* C3H3IN2O3 [P2_1/m], under 3 GPa pressure: MACE-MPA-0+D3(BJ) (machine-learned potential) atomic volume 12.0 Å3/atom
* Mn-Ga compound Mn5Ga [Cmmm]: PBEsol+SOC D(E) averaged from about 0.2 eV below to about 0.2 eV above E_F 1.004 states/eV per atom, maximum spin magnetic moment on a single atom 2.626 Bohr magnetons, maximum on-site orbital magnetic moment (absolute value) 0.006 Bohr magnetons